Calculated properties

According to rev-vdW-DF2, the band of the torsion of OH bonded to Si (the higher in wavenumber of 2 such; one mode per cell) at the reacting site after the step O-Hf(C5H5)(NMe2)2* → O-HfH(C5H5)(NMe2)* + MeN=CH2 (earlier: HfCp(NMe2)3 binds at O-H and loses NMe2 as HNMe2) on alpha-cristobalite SiO2 (101) surface carrying 4.9 × 10¹⁴ single silanols/cm² (1.6 nm² cell) (remark: not checked against measurements; the product may have lower forms; less sure, as it couples to atoms that were held) has an IR intensity per cell with the field normal to the surface of 3.2 km/mol.
According to rev-vdW-DF2, the band of the bend of GeH bonded to Ge and two Si (the lower in wavenumber of 2 such; one mode per cell) at the reacting site after the step H2O(g) → OH* + H* (at the two atoms of one dimer (bare Ge and bare Ge)) on otherwise H-terminated Si(001)-2×1 (2.4 nm² cell) (remark: not checked against measurements; the product may have lower forms) has an IR intensity per cell with the field normal to the surface of 0.7 km/mol.